DFT results

amorphous Al2O3 surface with an OH density of 7.2 nm⁻², reaction O-[C3H7Cl2Si]* + MoO2Cl2 → O-MoOCl2(O[C3H7Cl2Si])* at a full inhibitor layer of trichloro(propyl)silane (bound by Si(nPr)Cl3 + H* → SiC3H7Cl2* + HCl; 2.7 per nm²), 1.11 nm² of surface per supercell by ωB97M-V//r²SCAN+rVV10 (remark: not checked against measurements; an unconfirmed saddle; one patch of a glass that a learned potential made; the slab has a lower form) => transition-state energy (relative to the separated reactants) 0.40 eV, activation barrier (from the adsorbed state) 1.16 eV
clean molybdenum (110) surface, reaction TaCl5 → TaCl4* + Cl* at a full inhibitor layer of aniline (bound by aniline → C6H6N* + ½ H2; 2.6 per nm²), less one molecule per cell,, 1.54 nm² of surface per supercell by rev-vdW-DF2//r²SCAN+rVV10 (remark: not checked against measurements) => transition-state energy (relative to the separated reactants) -2.72 eV, activation barrier (from the adsorbed state) 0.73 eV, reaction energy (from the separated reactants to the adsorbed products) -2.98 eV
bare Cu(111), reaction [C4H9S]* + TaCl5 → Cl* + [C4H9S]TaCl4 at a full inhibitor layer of butanethiol (bound by BuSH → C4H9S* + ½ H2; 6.1 per nm²), 1.48 nm² cell by optB88-vdW//r²SCAN+rVV10 (remark: not checked against measurements; the top may be a constrained point on the way into the layer) => transition-state energy (relative to the separated reactants) 4.01 eV
silicon oxycarbide (amorphous, 9 at% C, 0 at% H, model formula Si42C10O64), reaction Si-O + H2 → Si-H + H-O of one molecule with one Si-O bond, 3 typical bonds, averaged by r²SCAN+rVV10 (remark: barely checked against measurements; the glass is a bond-switching model; probably about 0.2 eV too low, to judge by coupled cluster on molecules; at some sites the attacked bond doesn't fully break) => transition-state energy (relative to the free gas and the empty glass) 2.48 eV, activation barrier (from the molecule's lowest state beside the bond) 2.41 eV
clean ruthenium (0001) surface, reaction Hf(NEtMe)4 → C12H31HfN4* + H* (by C-H scission; Hf(NEtMe)4 = tetrakis(ethylmethylamido)hafnium) at a full inhibitor layer of (dimethylamino)trimethylsilane (bound by SiMe3(NMe2) → SiC5H14N* + ½ H2; 1.9 per nm²), 1.57 nm² of surface per supercell by optB88-vdW//r²SCAN+rVV10 (remark: not checked against measurements; an unconfirmed saddle; the inhibitors move aside, over an unknown barrier) => transition-state energy (relative to the separated reactants) -0.10 eV, activation barrier (from the adsorbed state) 0.78 eV, shift of the transition-state energy by the inhibitor (inhibited less uninhibited surface, each at its best site) 2.52 eV
methylated amorphous SiO2 with 2.8 × 10¹⁴ Si-CH3/cm² and 1.4 × 10¹⁴ OH/cm² (SiOCH model), reaction [C5H8O2]H* + RuO4 → [C5H8O2]ORuO2(OH)* at a full inhibitor layer of pivalic acid (bound by tBuCOOH + OH* → C5H9O2* + H2O; 0.7 per nm²), 1.45 nm² of surface per supercell by ωB97M-V//r²SCAN+rVV10 (remark: not checked against measurements; its electronic state is in doubt; one patch of a glass that a learned potential made; the slab may have a lower form) => transition-state energy (relative to the separated reactants) 0.59 eV, activation barrier (from the adsorbed state) 1.19 eV
clean tungsten (110) surface, reaction Hf(NMe2)4 → C8H23HfN4* + H* (by C-H scission; Hf(NMe2)4 = tetrakis(dimethylamido)hafnium) at a full inhibitor layer of iodoethane (bound by EtI → C2H4* + I* + ½ H2; 2.7 per nm²), less one molecule per cell,, 1.48 nm² of surface per supercell by r²SCAN+rVV10 (remark: not checked against measurements; the inhibitors move aside, over an unknown barrier; the reference layer relaxed to a lower form) => transition-state energy (relative to the separated reactants) -0.31 eV, activation barrier (from the adsorbed state) 0.75 eV, shift of the transition-state energy by the inhibitor (inhibited less uninhibited surface, each at its best site) 3.31 eV, reaction energy (from the separated reactants to the adsorbed products) -1.81 eV
clean (100)-oriented TiN surface, reaction [C5H9O2]* + Ru(EtCp)2 → EtCp* + [C5H9O2]Ru(EtCp)* (Ru(EtCp)2 = bis(ethylcyclopentadienyl)ruthenium) at a full inhibitor layer of pivalic acid (bound by tBuCOOH → C5H9O2* + ½ H2; 3.9 per nm²), 1.78 nm² of surface per supercell by optB88-vdW//r²SCAN+rVV10 (remark: not checked against measurements; from a constrained structure, not a true saddle; the reference layer relaxed to a lower form) => transition-state energy (relative to the separated reactants) 9.61 eV
amorphous HfO2 with 6.7 OH per nm², reaction O-H* + AlCl3 → O-AlCl2* + HCl (first ligand exchange), 1.19 nm² cell by r²SCAN+rVV10 (remark: this method missed its lab check on barriers; a higher saddle may lie on the way; one patch of a glass that a learned potential made) => transition-state energy (relative to the separated reactants) -1.88 eV, reverse barrier (from an intermediate) 0.55 eV
a-Si3N4 slab terminated by NH2 (4.3 nm⁻²) and NH (4.3 nm⁻²), reaction [C5H7O2]* + HfCl4 → Cl* + [C5H7O2]HfCl3 at a full inhibitor layer of acetylacetone (enol) (bound by Hacac + NH2* → C5H7O2* + NH3; 3.4 per nm²), less one molecule per cell,, 1.16 nm² of surface per supercell by rev-vdW-DF2//r²SCAN+rVV10 (remark: not checked against measurements; an unconfirmed saddle; its edge-sharing tetrahedra may be unusually reactive; one patch of a glass that a learned potential made; the slab has a lower form) => transition-state energy (relative to the separated reactants) 0.63 eV, activation barrier (from the adsorbed state) 1.98 eV
clean cobalt (0001) surface, reaction [C4H9S]* + HfCl4 → Cl* + [C4H9S]HfCl3 at a full inhibitor layer of butanethiol (bound by BuSH → C4H9S* + ½ H2; 6.1 per nm²), less one molecule per cell,, 1.47 nm² of surface per supercell by optB88-vdW//r²SCAN+rVV10 (remark: not checked against measurements; from a constrained structure, not a true saddle; the products lie above the transition state; the top may be a constrained point on the way into the layer) => transition-state energy (relative to the separated reactants) 0.01 eV
amorphous Ta2O5 surface with an OH density of 4.7 nm⁻², reaction O-H* + Hf(NMe2)4 → O-Hf(NMe2)3* + HNMe2 (Hf(NMe2)4 = tetrakis(dimethylamido)hafnium) at a full inhibitor layer of acetylacetone (enol) (bound by Hacac + OH* → C5H7O2* + H2O; 3.1 per nm²), less one molecule per cell,, 1.27 nm² of surface per supercell by rev-vdW-DF2//r²SCAN+rVV10 (remark: not checked against measurements; one patch of a glass that a learned potential made; other bonds change too; the slab has a lower form) => transition-state energy (relative to the separated reactants) -1.83 eV, reaction energy (from the separated reactants to the adsorbed products) -2.32 eV, reaction energy (from the separated reactants to the separated products) -1.61 eV
model Ru native oxide: disordered RuO2 overlayer on Ru(0001), 3.8 OH per nm², reaction Ru(tmm)(CO)3 → Ru(tmm)(CO)2* + CO (Ru(tmm)(CO)3 = tricarbonyl(trimethylenemethane)ruthenium) at a full inhibitor layer of aniline (bound by aniline + OH* → C6H6N* + H2O; 3.8 per nm²), 1.57 nm² of surface per supercell by rev-vdW-DF2//r²SCAN+rVV10 (remark: not checked against measurements; from a constrained structure, not a true saddle; its electronic state is in doubt; one patch of a glass that a learned potential made) => transition-state energy (relative to the separated reactants) 3.87 eV, activation barrier (from the adsorbed state) 4.27 eV, shift of the transition-state energy by the inhibitor (inhibited less uninhibited surface, each at its best site) 3.28 eV
amorphous SiO2 with one OH group per six Si atoms (Si36O75H6 model), reaction Si-O + HCl → Si-Cl + H-O of one molecule with one Si-O bond, scission of a representative 1.59 Å bond, with 4 O around the attacked silicon and 2 Si subtending 172° at the leaving oxygen by r²SCAN+rVV10 (remark: barely checked against measurements; the glass is a bond-switching model; probably about 0.2 eV too low, to judge by coupled cluster on molecules; the attacked bond doesn't fully break) => transition-state energy (relative to the free gas and the empty glass) 1.53 eV, activation barrier (from the molecule's lowest state beside the bond) 1.44 eV